First-principles data

β-silicon nitride, Ag(Si), μ_tot(q = -1) = 2 μB, μ_tot(q = -2) = 1 μB by r2SCAN meta-GGA (remark: from an extrapolated curve; such barriers missed their lab check, and real ones can be far lower) => classical capture barrier from the configuration-coordinate curves (hole capture at charge -2) 0.57 eV
zincblende SiGe, Re(Si), ordered compound, not a random alloy, M_tot(q = +1) = 2 μB, M_tot(q = 0) = 1 μB by DD-r2SCAN (remark: such barriers missed their lab check, and real ones can be far lower) => classical capture barrier from the configuration-coordinate curves (hole capture at charge 0) 0.00 eV, Marcus capture barrier (hole capture at charge 0) 0.00 eV
GaN (gallium(III) nitride), V(Ga)-Mn(Ga) associate, μ_tot(q = +2) = 1 μB, μ_tot(q = +1) = 2 μB by r2SCAN meta-GGA (remark: the spin is unsure; may be a broken-symmetry spin state; such barriers missed their lab check, and real ones can be far lower) => classical capture barrier from the configuration-coordinate curves (hole capture at charge +1) 0.12 eV, Marcus capture barrier (hole capture at charge +1) 0.11 eV
monoclinic hafnium dioxide in P21/c, Co(i), μ_tot(q = -1) = 0 μB, μ_tot(q = -2) = 1 μB by r2SCAN meta-GGA (remark: a lower electronic state was found; one charge is never the lowest (negative U); the carrier changes its orbital on the way; one vibration describes it poorly; one charge would lose its carrier to a band; from an extrapolated curve; such barriers missed their lab check, and real ones can be far lower) => classical capture barrier from the configuration-coordinate curves (electron capture at charge -1) 0.91 eV, Marcus capture barrier (electron capture at charge -1) 0.86 eV
3C-silicon carbide in F-43m, Ni(Si), μ_tot(q = +1) = 1 μB, μ_tot(q = 0) = 2 μB by DD-r2SCAN (remark: from an extrapolated curve; such barriers missed their lab check, and real ones can be far lower) => classical capture barrier from the configuration-coordinate curves (electron capture at charge +1) 2.33 eV, classical capture barrier from the configuration-coordinate curves (hole capture at charge 0) 0.13 eV
InGaZnO4 (IGZO) in P2/m, O(i)-H(i) associate, cation-ordered structure, total magnetic moment 1 μB for q = +2 and 0 μB for q = +1, metastable configuration at q = +1 by HSE06 hybrid DFT (remark: the pair isn't bound at some charges; one vibration describes it poorly; such barriers missed their lab check, and real ones can be far lower) => classical capture barrier from the configuration-coordinate curves (electron capture at charge +2) 0.39 eV, classical capture barrier from the configuration-coordinate curves (hole capture at charge +1) 0.28 eV
α-quartz silicon dioxide, O(i), net magnetization 1 μB (q = -1), 0 μB (q = -2), metastable geometry for q = -1 by r2SCAN meta-GGA (remark: such barriers missed their lab check, and real ones can be far lower) => classical capture barrier from the configuration-coordinate curves (electron capture at charge -1) 0.09 eV, Marcus capture barrier (electron capture at charge -1) 0.13 eV, Marcus capture barrier (hole capture at charge -2) 0.40 eV
Si (silicon), V(Si)-N(Si) associate, μ_tot(q = 0) = 1 μB, μ_tot(q = -1) = 0 μB by HSE06 hybrid DFT (remark: the spin is unsure; such barriers missed their lab check, and real ones can be far lower) => classical capture barrier from the configuration-coordinate curves (electron capture at charge 0) 0.15 eV, Marcus capture barrier (electron capture at charge 0) 0.00 eV
Ge (germanium), O(Ge), μ_tot(q = -1) = 1 μB, μ_tot(q = -2) = 0 μB by HSE06 hybrid DFT (remark: it has rearranged away from the named sites; from an extrapolated curve; such barriers missed their lab check, and real ones can be far lower) => classical capture barrier from the configuration-coordinate curves (hole capture at charge -2) 0.38 eV
corundum (aluminium oxide), Br(O), μ_tot(q = +3) = 2 μB, μ_tot(q = +2) = 1 μB by HSE06 hybrid DFT (remark: one charge is never the lowest (negative U); the spin is unsure; such barriers missed their lab check, and real ones can be far lower) => classical capture barrier from the configuration-coordinate curves (hole capture at charge +2) 0.09 eV, Marcus capture barrier (hole capture at charge +2) 0.08 eV